Formula  Symmetry  System  Theory  Remark  Result
amorphous SiO$_{2}$ with a methylated surface, used as a model of SiOCH, having 2.8 Si-CH$_{3}$ and 1.4 OH per square nanometer  -  reaction O-H* + SiH3Cl → O-SiH3* + HCl, at a gas pressure of 10 Pa, in a 1.45 nm² simulation cell  transition-state theory on optB88-vdW//r²SCAN+rVV10  r2SCAN+rVV10 missed its lab check on sticking probabilities; one patch of a glass that a learned potential made; the slab may have a lower form  log10 of the net rate per site in s⁻¹, ignoring competing reactions (150 °C) -7.0; log10 of the net rate per site in s⁻¹, ignoring competing reactions (250 °C) -5.6; log10 of the net rate per site in s⁻¹, ignoring competing reactions (350 °C) -4.6; log10 of the net rate per site in s⁻¹, ignoring competing reactions (450 °C) -3.8
amorphous In-Ga-O with In:Ga = 1:1  -  In atom (bonded to 6 O at 2.11 to 2.25 Å), melt-quench model no. 1, without defects  DFT-r2SCAN  such values missed their lab check, which had only other elements; a learned potential made the glass  quadrupole coupling C_Q of ¹¹⁵In -142 MHz; field-gradient asymmetry η 0.86
Si dangling bond (Si_3≡Si•) with added Cl near the Al$_{2}$O$_{3}$/Si(001) interface  -  0.9 Å deep in Si, interface 1, top Al$_{2}$O$_{3}$/Si(001) interface  DFT-HSE06  one site in one model; the site was built around H, so may be tight; a lower structure may be missing; not checked against measurements  binding energy (positive if bound) relative to a free Cl atom (charge -1 before and after) 1.64 eV
a-Al$_{2}$O$_{3}$ (7.2 OH/nm²)  -  reaction O-H* + MoO2Br2 → O-MoOBr2(OH)*, at a gas pressure of 10 Pa, in a 1.11 nm² simulation cell  transition-state theory on optB88-vdW//r²SCAN+rVV10  r2SCAN+rVV10 missed its lab check on sticking probabilities; includes a surface proton's move; one patch of a glass that a learned potential made; the slab has a lower form; with estimated vibrations  log10 of the rate constant of the reaction from the adsorbed state in s⁻¹ (250 °C) 5.5
GaN (P63mc) with Si on 1.39% of the N sites (6.1×10²⁰ cm⁻³)  -  periodic array of neutral dopants, at the undoped r2SCAN lattice, no spin-orbit coupling  DFT-r2SCAN  not checked against measurements; one dopant per cell can't show mixed charge states  number of free carriers per dopant in the host's bands 0.00
Σ11 [1$\bar{1}$0] asymmetric tilt boundary with (441)/($\bar{2}$$\bar{2}$5) boundary planes in FCC Al  -  -  DFT-PBEsol  the same calculation in r2SCAN missed its lab check; a lower structure may exist  grain boundary energy 0.454 J/m²
gas-phase reaction SiCl3(CH2CH2CH3) + cyclo[OSiH2OSiH2OSiH2OSiH2] → SiCl2(CH2CH2CH3)(OSiH2OSiH2OSiH2OSiH2Cl)  -  second reactant: a molecular model of a siloxane ring of four Si; surface modeled: silica  ωB97M-V//ωB97X-D3(BJ)  not checked against measurements  reaction enthalpy at 298 K -33.6 kJ/mol; Gibbs energy of reaction at 100 °C and 1 bar 34.3 kJ/mol; Gibbs energy of reaction at 200 °C and 1 bar 53.8 kJ/mol; Gibbs energy of reaction at 300 °C and 1 bar 73.2 kJ/mol; Gibbs energy of reaction at 400 °C and 1 bar 92.6 kJ/mol
amorphous oxide with a metal composition of In:Ga:Zn = 3:1:2  -  Zn atom (bonded to 4 O; 3.64 Å from the defect) at an O vacancy holding one H (charge +1; as H on metal; the missing O was bonded to 3 In and 1 Zn; nearest metals Zn at 1.8 Å, In at 2.1 Å, In at 2.5 Å, In at 2.6 Å and Zn at 3.6 Å)  HSE06 on r²SCAN geometries  such values missed their lab check; a learned potential made the glass  quadrupole coupling C_Q of ⁶⁷Zn -31.7 MHz
polar o-phase (Pca21) ZrO$_{2}$ (010) film with 6 layers of metal ions and vacuum on both sides  -  polar axis ∥ c, 2 O_ads (peroxide)/27 Å² on each face  r²SCAN+rVV10  not checked against measurements; the k-mesh can miss a band edge  ionisation energy (mean of both faces) 7.95 eV; electron affinity (mean of both faces) 4.87 eV; theoretical band gap (counting any surface states) 3.08 eV
dissociative electron attachment to gas-phase RuF₃Cl yielding RuF₃⁻ + Cl  -  -  B2GP-PLYP-D3(BJ)//ωB97X-D3(BJ)  not checked against measurements; a ground state's spin is unsure  thermochemical threshold energy at 0 K -0.61 eV
R3m InGaZnO$_{4}$ with 11.1% of the Ga atoms replaced by Ta (1.4×10²¹ cm⁻³)  -  Ga/Zn layer-ordered crystal, periodic neutral dopants, pristine r2SCAN cell, no SOC  HSE06 on r²SCAN geometries  not checked against measurements  band velocity relative to the undoped band's (corrected for the array's band folding, at the Fermi surface) 1.02; spectral weight kept by the unfolded band (at the Fermi surface) 95 %; share of the band on Ta (at the Fermi surface) 2.1 %; share of the band on the replaced atom before doping (at the Fermi surface) 2.1 %
gas-phase dissociation MoCpBr → MoCp + Br  -  -  r²SCAN-D4//ωB97X-D3(BJ)  not checked against measurements  bond dissociation energy at 0 K 4.67 eV
the reaction SiI3N(C(CH3)(NCH3))(CH3)* → Me-amd* + SiI3* on Ru/Si-terminated CsCl-type RuSi(110)  -  Me-amd: N,N'-dimethylacetamidinate  RPBE//rev-vdW-DF2  not checked against measurements; a lower, chelated state may have been missed  reaction energy (each species adsorbed separately) -2.01 eV
gas-phase reaction NbOBr3 → NbOBr2 + Br  -  -  a collision-limit estimate on CCSD(T)//PBE0-D3(BJ)  not checked against measurements  log10 of an upper bound on the high-pressure rate constant in s⁻¹ (200 °C) -22.8; log10 of an upper bound on the high-pressure rate constant in s⁻¹ (300 °C) -15.8; log10 of an upper bound on the high-pressure rate constant in s⁻¹ (400 °C) -10.9
Si(110) at 1 ML H coverage (one H on every top-layer Si)  -  SiH4 adsorbed, at a gas pressure of 10 Pa, in a 1.25 nm² simulation cell  transition-state theory on r²SCAN+rVV10  not checked against measurements  log10 of the equilibrium fractional coverage by the intact molecule, ignoring reactions (250 °C) -8.5
4H-SiC  -  interstitial Au, μ$_{tot}$(q = +1) = 0 μB, μ$_{tot}$(q = 0) = 1 μB, q = +1 in a metastable atomic configuration  DFT-r2SCAN  one charge is never the lowest (negative U); such values missed their lab check  emission width at 0 K (hole capture at charge 0) 0.32 eV
GaAs (gallium arsenide)  No. 216  substitutional Te on the As site at the Ga-core 30° Shockley partial, Burgers vector 1/6⟨112⟩, line along ⟨110⟩, glide plane (111), core structure: glide set, with its core atoms paired along the line, one defect per 16.0 Å of line  dielectric-dependent r²SCAN hybrid on r²SCAN geometries  the same calculation in r2SCAN missed its lab check in Si; includes the potential of a charged line, which depends on the cell  binding energy to the dislocation (positive if they attract, charge +1) 0.44 eV
beta-Si$_{3}$N$_{4}$  -  vacancy-H pair (v$_{N}$–H$_{i}$), charge -3, spin 1/2, on the N site with 3 Si at a mean 1.74 Å, about Cs symmetry, nucleus: N with 3 Si at 1.68 to 1.96 Å, 1.96 Å from the atom with the most spin, mean of 2 alike  PBEsol on HSE06 geometries  -  isotropic ¹⁴N hyperfine coupling a 10.8 MHz; axial ¹⁴N hyperfine coupling b (A∥ = a + 2b) 0.93 MHz; quadrupole coupling eQVzz/h of ¹⁴N -1.84 MHz; net spin on the atom (in its Voronoi cell) 0.023 electrons
hydroxylated monoclinic HfO$_{2}$ ($\bar{1}$11) facet with 2.3 terminal OH and 2.3 μ-OH groups per nm²  -  surface O atom (bonded to Hf, and to Si of the adsorbate; accepting an H bond from O; level with the adsorbate-free surface's top heavy atom) beside the adsorbed product of the step O-H* + SiCl4 → O-SiCl3* + HCl, at a coverage of 0.76/nm²  r²SCAN ΔSCF on r²SCAN+rVV10 geometries  its lab check passed, but had no case like this; the product may have lower forms  core-level O 1s binding energy (from the vacuum level of the adsorbate-free surface, calibrated to one measured line) 535.35 eV; core-level O 1s binding-energy shift (relative to the substrate's own line) 0.14 eV; initial-state part of the O 1s shift (relative to the substrate's own line) -0.44 eV; final-state (screening) part of the O 1s shift (relative to the substrate's own line) 0.58 eV
non-crystalline InGaZnO$_{4}$  -  Ga atom (bonded to 4 O; 3.71 Å from the defect) at an O vacancy (charge +2; the missing O was bonded to 2 In, 1 Ga and 1 Zn; nearest metals Zn at 2.5 Å, In at 2.5 Å, Ga at 2.7 Å, In at 2.8 Å and Zn at 3.1 Å)  HSE06 on r²SCAN geometries  such values missed their lab check; a learned potential made the glass  quadrupole coupling C_Q of ⁷¹Ga 21.8 MHz
bare, unpassivated (110) RuAl  -  surface Al atom (bonded to 6 Ru and 3 Al, and to S of the adsorbate; level with the adsorbate-free surface's top heavy atom) beside reacted H2S (split into S (on Al and Ru) and 2 × H (on Ru)), at a coverage of 1.00/nm²  PBEsol ΔSCF on r²SCAN+rVV10 geometries  its lab check passed, but had no case like this; its calibration, in a metal, may not carry over; other products may be lower  core-level Al 2p3/2 binding energy (from the Fermi level, calibrated to one measured line) 72.19 eV
N–Au pair (neutral atoms, isolated)  -  lowest-energy electronic solution found, vs. two non-interacting atoms  scalar-relativistic Hartree-Fock  not checked against measurements  interaction energy (1.8 Å apart) 0.874 eV
gaseous Ru(CO)5⁺  -  doublet, cation of: pentacarbonylruthenium  ωB97X-D3(BJ)  -  Hirshfeld charge on the Ru atom 0.34 e; least positive Hirshfeld charge on one carbonyl ligand 0.11 e; most positive Hirshfeld charge on one carbonyl ligand 0.14 e; Hirshfeld spin population on the Ru atom 0.65; lowest Hirshfeld spin population on one carbonyl ligand 0.06; highest Hirshfeld spin population on one carbonyl ligand 0.07
ZrSi (zirconium silicide)  No. 63  Zr_Si–Si_i defect pair, energetically most favorable configuration among those sampled  DFT-r2SCAN  -  relaxation volume (96-site supercell) 33.7 Å³; Bader charge of the antisite Zr atom 0.59 e; Bader charge of the interstitial Si atom -1.16 e